First-principles data

[DFT-PBEsol] KCu2SiS2F3 in P-4, #81, element: Si (remark: with PBEsol standing in): mean shielding of ²⁹Si = 359 ppm
[DFT-PBEsol] RbCu2SiS2F3 in P-4, element: Si (remark: with PBEsol standing in): mean shielding of ²⁹Si = 358 ppm